Crystal	Space group	System	Functional	Result
Sc2MnTeO8	Cmmm, orthorhombic	Nb dopant on a Te site, 1 out of 4	LDA	net spin magnetic moment per cell 11 μB; max. atomic spin moment ms 2.579 μB
Al5N4As	Cm, monoclinic	Sn dopant on an Al site (next to 4 N), 1 out of 15	PET-MAD-S 1.6 (machine-learned potential)	substitution energy E_sub 4.21 eV